Calculated properties

Hf2ZrSnS8 in P2/m, +3.6% biaxial strain in the (001) plane; MACE-MPA-0+D3(BJ) (machine-learned potential); energy relative to the unstrained cell: 27.32 meV/atom; mean in-plane stress, positive in tension: 5.093 GPa
MgCaCl<sub>2</sub>Br<sub>2</sub> in Cm; PET-OMat-S+D3(BJ) (machine-learned potential); lowest optical phonon at the zone centre (negative if imaginary): 70.33 cm⁻¹
beta-disodium disulfide, (11-20) biaxial strain, ε = -1.5%; PBE+D3; energy relative to the unstrained cell: 1.843 meV/atom; mean in-plane stress, positive in tension: -0.781 GPa
Na<sub>2</sub>TaNbO<sub>6</sub> in R3; DFT-PBE; electron effective mass: 2.96 electron masses
Ge<sub>15</sub>C in Amm2; DFT-PBEsol; theoretical band gap: 0.0 eV
CdCoF<sub>4</sub> in Cmmm, [001]–[100] shear strain: +3%; DFT-PBEsol; mean distance to the nearest neighbour: 2.053 Å; shortest distance from Co to its first shell of neighbours: 1.986 Å; longest distance from Co to its first shell of neighbours: 2.077 Å
MgZn<sub>7</sub>O<sub>8</sub> in C2/m, (001) biaxial strain, ε = -0.5%; DFT-PBEsol; lattice constant a: 9.952 Å; lattice constant b: 3.004 Å; lattice constant c: 10.49 Å; density: 6.552 g/cm³; mean distance to the nearest neighbour: 2.120 Å; shortest distance from Mg to its first shell of neighbours: 2.101 Å
PbSrNb<sub>2</sub>O<sub>6</sub> in P4/mmm, (001) biaxial strain, ε = -1.2%; DFT-r2SCAN; density of states within about 0.2 eV of the Fermi level: 0.296 states/eV per atom; energy relative to the unstrained cell: 4.757 meV/atom; mean in-plane stress, positive in tension: -4.923 GPa